Ti₂N (#136), P interstitial, most stable, P-for-N kick-out, P surrounded by 6 Ti, host N relaxed off lattice sites, μ_P from PH₃ with loss of H₂ by r2SCAN meta-GGA (remark: not checked against measurements; the lowest interstitial has a host atom off its site, which may take a high barrier to reach; in the undisturbed crystal it would dissolve less, bind to vacancies more strongly and perhaps move faster) => E_sol (no ZPE) 0.61 eV, ZPE-corrected solution energy 0.45 eV